Compound; Symmetry; Functional; Result
K2BaCeF8; I-4m2, no. 119; r²SCAN; average volume per atom 17.5 Å3/atom
Ti2VMn5B2; P4/mbm; r2SCAN with spin–orbit coupling; "orbital magnetic moment of titanium with spins along c -0.008 μB; orbital magnetic moment of vanadium with spins along c -0.015 μB; Ti orbital moment for magnetization along the a axis -0.007 μB; V orbital moment for magnetization along the a axis -0.018 μB"